Task: estimate the PBEsol result for the vanadium manganese gallium oxide VMn2GaO6 in R3.
Answer: density of states within about 0.2 eV of the Fermi level 0.398 states/eV per atom, spin polarisation near the Fermi level 98.86 % and largest spin moment on one atom 3.532 μB

Q: What does r2SCAN give for padmaite (PdBiSe)?
A: The density of states within about 0.4 eV of the Fermi level is 0.397 states/eV per atom.

Task: estimate the r²SCAN+D3(BJ) result for Si2H4O2SSe in Pc (remark: doubtful).
Answer: mean electron mass 2.08 electron masses

Q: What does PET-OMat-S (machine-learned potential) give for Ba4Rh2AgAuN2 in P4/mmm (P4/mmm order with 100% unlike pairs)?
A: The volume is 25.9 Å³ per atom.

Q: What does mBEEF give for the zirconium palladium silicide ZrPd3Si5 in Imm2?
A: The volume is 16.7 Å³ per atom.

Q: What does HSE06 give for L12 TiIr3 in Pm-3m (P = 2 GPa)?
A: The elastic constant C44 is 275.8 GPa, the Poisson's ratio (Hill average) is 0.240, the longitudinal speed of sound in a polycrystal is 5.852 km/s, the transverse speed of sound in a polycrystal is 3.424 km/s and the elastic Debye temperature is 468.9 K.

Q: What does PBEsol+SOC give for Tm2O2Se in P-3m1 (in the Tm2O2S lattice)?
A: The density of states within about 0.2 eV of the Fermi level is 2.761 states/eV per atom, the largest spin moment on one atom is 1.559 μB and the largest orbital moment on one atom, in size is 2.548 μB.

Q: What does PBEsol give for the indium gallium arsenide In3Ga5As8 in R3m (ordered, space group R3m, 12% unlike pairs)?
A: The energy relative to the R3m order with 38% unlike pairs is -0.793 meV/atom.